{"compound": "C7H8FNO2S", "space_group": "P2_1/c", "method": "r²SCAN+rVV10 shifted to the HSE06 gap", "n_∞": 1.70, "optical dielectric constant": 2.88, "n at 589 nm": 1.73, "double refraction at long wavelengths": 0.200, "birefringence at 589 nm": 0.221, "V_d": 29}
{"compound": "Hf1 Rb2 S2 Te1", "space_group": "Cmcm", "method": "r²SCAN+rVV10 shifted to the HSE06 gap", "n_∞": 2.22, "optical dielectric constant": 4.91, "n at 589 nm": 2.40, "double refraction at long wavelengths": 0.152, "birefringence at 589 nm": 0.244, "photon energy at which the direct absorption coefficient reaches 1 μm⁻¹ [eV]": 2.69}